Calculated properties

According to DFT (r2SCAN), the complex formed by a Sc monovacancy and an O monovacancy in C-type Sc2O3 (charge -1, on the Sc site with 6 O at 2.08 to 2.16 Å, atom: Sc with 6 O at 1.99 to 2.23 Å, 3.1 Å from the defect) has a Sc Bader charge q (ground state) of 2.07 e and a Bader charge difference Δq of Sc (defective minus pristine crystal) of -0.01 e.